La1 Pd1 Si1 (11-20) (space group #194), 4.2 Å slab
functional: DFT (PBEsol)
surface energy: 1.42 J/m²